Simulation summary

Pd4MgCa2Sb3 (P-4m2, no. 115) was studied in r2SCAN meta-GGA, where its shear modulus of elasticity equals 18.4 GPa, its modulus of elasticity in tension equals 51.5 GPa, its Poisson ratio (ν) equals 0.40, its D_calc equals 6.82 g cm⁻³, its bulk modulus B equals 81.0 GPa and its AU equals 0.74.